Computed values

Within PBEsol, the (010) surface of Cd2SSe in Pmc21 (14.6 Å film) is found to have a mean nearest-neighbor separation of 2.543 Å, a vertical distance between the film's topmost and bottommost nuclei of 12.67 Å and a shortest nearest-neighbor distance of 2.511 Å.
Within PBEsol, the (10-10) surface of ZrHfC2 in R-3m (4.7 Å film) is found to have a work function Φ of 3.90 eV.
monoclinic Mg4 O8 Si1 Sn1 in P2/m, #10 was studied in PBE, where its calculated largest energy gap near the Fermi level equals 3.355 eV and its calculated energy of the lowest unoccupied state relative to the highest occupied state equals 3.355 eV.
monoclinic Bi1 Sb3 Se2 Te4 in Cm, #8 was studied in r2SCAN+D4 (remark: doubtful: it includes the strain energy of another functional's geometry), where its heat of formation equals -0.20 eV/atom.
Within PBE, a (110)-oriented surface of orthorhombic SnS (tin sulfide) in Pnma, #62 (9.4-Å-thick slab) (remark: doubtful: it includes the strain energy of another functional's geometry) is found to have a surface formation energy of 0.31 J/m².
trigonal Al1 In1 N1 Sb1 in P3m1, #156 was studied in PET-OMAD-S (machine-learned potential), where its lowest Γ-point phonon frequency excluding acoustic modes (imaginary reported as negative) equals 55.04 cm⁻¹.
Within PBEsol, a neutral Ca interstitial in CaMg14Nb in P-6m2 (48-atom cell) is found to have a greatest distance moved by any host atom of 4.386 Å.
Within GW (G0W0@PBE), cubic Al1 B3 P4 in P-43m, #215 is found to have a calculated E_gap of 1.55 eV.
The (100) surface of ZrO2 in P42/nmc (10.7 Å film) was studied in HSE06@PBE, where its calculated E_gap equals 5.35 eV. When bulk ZrO2 (tetragonal, P42/nmc) is measured, the band gap is 5.8 eV.
Br substituting for Se (site 3 of 3) in Ta2SSe3 in P3m1 (1 in 12) was studied in r²SCAN (remark: doubtful: it includes the strain energy of another functional's geometry), where its substitutional energy equals -0.54 eV.
the orthorhombic Ta-W-Mo compound TaWMo (100) surface in Fmm2, #42 (4.8-Å-thick slab) was studied in PBEsol, where its electronic DOS in a window of about ±0.2 eV centered on the Fermi energy equals 1.389 states/eV per atom.
Within SevenNet-l3i5 (machine-learned potential), monoclinic Ge1 Ni2 Ru2 Si2 Sn1 in Pm, #6 (remark: doubtful: it relaxed to a cell whose proportions differ from the given one's by over 8%) is found to have a heat of formation of -0.36 eV/atom.